zinc-blende GaSb [F-43m], Zn on Ga's site, charge -1 by DFT-r2SCAN -> Zn displacement from the ideal lattice site 0.01 Å